Computed values

## PdAuAl4, (101) film, about 14 Å thick ({111} on the underlying cubic axes), with Ga for the outermost Al
HISS results
calculated band gap: 0.00 eV

## Y3Sc2InN6 [P4mm], neutral vacancy on the Y sublattice (site 2 of 3), 48-atom supercell, referenced to the pure elements
DFT-r2SCAN results
formation energy: 9.12 eV

## Y3ZrAs4 [Cmmm], Bi on the As site (next to 4 Y and 2 Zr), 1 out of 16
MS0 results
remark: doubtful: it includes the strain energy of another functional's geometry
substitution energy: 1.73 eV

## BaIn2Te4 [Cccm], P substituting for Te (site 1 of 2), 1 in 16
DFT-HSE06 results
lattice constant a: 7.195 Å
lattice constant b: 12.12 Å
lattice constant c: 12.32 Å
mean distance from the doped site to its 2 nearest neighbours: 2.564 Å
change in volume per atom: -1.183 %

## Fe4CoAl2 [R-3m], neutral Al on the Fe site (next to 4 Al, 3 Co and 7 Fe), 28-atom supercell, referenced to the pure elements
MACE-MPA-0 (machine-learned potential) results
formation energy: 0.03 eV

## LiCN (010) surface [Pnma], thickness t = 9.1 Å
DFT-r2SCAN results
electron affinity: 1.80 eV

## CmAs [Fm-3m]
DFT-HSE06 results
net magnetic moment: 3.49 μB/atom

## Ba3SrAs [R-3m], K on the Ba site, 1 out of 21
vdW-DF-cx results
remark: doubtful: it includes the strain energy of another functional's geometry
substitution energy: 0.39 eV

## Pd2SiGeSe6 [Cm]
rev-vdW-DF2 results
onset of strong absorption (10 per μm): 1.496 eV
reflectance at 589 nm: 43.89 %
refractive index at 589 nm: 4.202
extinction coefficient at 589 nm: 1.701
refractive index at 193 nm: 1.793
extinction coefficient at 193 nm: 1.833

## Al2Si2P3Br3 [P31m], sheet, 4L
HSE06+D3 results
remark: doubtful
electron affinity: 4.15 eV

## NaP2SbS6 [P2_1], As on the P site (site 1 of 2), 1 out of 8
DFT-PBEsol results
substitution energy: 1.02 eV

## Ag2Cr2O7 [P-1]
DFT-HSE06 results
remark: doubtful: a label or description may not fit the structure that was computed
calculated widest gap near the Fermi level: 2.461 eV
calculated gap between filled and empty levels: 2.461 eV